DFT (r2SCAN) predicts that monoclinic Fe<sub>8</sub>CoPt<sub>5</sub>Ni<sub>2</sub> intermetallic [C2/m] (middle pair) has an electronic density of states near the Fermi level (within about 0.4 eV) of 0.639 states/eV per atom, a spin polarisation in the vicinity of the Fermi level of -57.41 %, a total spin moment per cell of 58.98 μB, a largest on-site spin moment of 3.236 μB and an E(pair) − E(isolated defects) of -0.083 eV.

DFT (r2SCAN) predicts that the (110) surface plane of tetragonal WNi<sub>2</sub>Cu intermetallic [P4/mmm] (7.5 Å thick film) has a surface formation energy of 2.6 J/m2.

r²SCAN+SOC gives a Zr atom occupying a Nb lattice site in tetragonal Ti<sub>2</sub>NbSn intermetallic [P4<sub>2</sub>/mmc] (1-in-8 replacement) an electronic density of states near the Fermi level (within about 0.4 eV) of 1.310 states/eV per atom.

DFT (PBEsol) predicts that the (110) surface plane of B2 LaTl (5.5 Å thick film) has an electronic density of states near the Fermi level (within about 0.2 eV) of 0.969 states/eV per atom.

DFT (r2SCAN) gives Ge substituting for Si (site 2 of 3) in Y2Ir3AuSi4 [C222] (1 in 12) (remark: doubtful: it includes the strain energy of another functional's geometry) a substitution energy of 0.7 eV.

SevenNet-0 (machine-learned potential) predicts that TlSbTeO6 [P312] has a C<sub>44</sub> of 12.89 GPa, an isotropic Poisson ratio (VRH) of 0.297, a longitudinal sound velocity v<sub>l</sub> (polycrystalline) of 3.686 km s⁻¹, a speed of sound (shear waves, polycrystal) of 1.980 km s⁻¹ and an elastic Debye temperature θ<sub>D</sub> of 254.8 K.

optPBE-vdW predicts that the (100) surface of LuHOSe [P21/m] (10.1 Å film) has an E<sub>vac</sub> − E<sub>CBM</sub> of 3.0 eV.

PET-OMat-S (machine-learned potential) predicts that the (010) surface of Sc6ZnSe5 [C2/m] (5.7 Å film) has a surface formation energy of 0.8 J/m2.